First-principles data

We ran HISS on a regular Si-Si bond with added H and NH2 near the interface of nitrided SiO2 on Si(001) (1.2 Å into the Si from interface 1) (remark: one site in one model; a lower structure may be missing; not checked against measurements) and found that its binding energy (positive if bound) relative to a free H atom and a free NH2 radical (charge 0 before and after) is 4.72 eV, its binding energy (positive if bound) relative to a free H atom and a free NH2 radical (Fermi level at the VBM of Si) is 4.72 eV, its binding energy (positive if bound) relative to a free H atom and a free NH2 radical (Fermi level at mid-gap of Si) is 4.72 eV and its binding energy (positive if bound) relative to a free H atom and a free NH2 radical (Fermi level at the CBM of Si) is 4.72 eV.